Computed values

When orthorhombic HfO8TiZr2 (space group Cmmm, #65) (-3% biaxial (001) strain at constant perpendicular cell length) is calculated with PET-MAD-S 1.6 (machine-learned potential), the energy relative to the unstrained structure is 33.88 meV atom⁻¹ and the mean in-plane normal stress in the tension-positive convention is -16.06 GPa.

When rhombohedral N2SiZn (space group R3m, #160) is calculated with DFT (PBEsol) (remark: doubtful), the formation energy per atom is -0.58 eV atom⁻¹.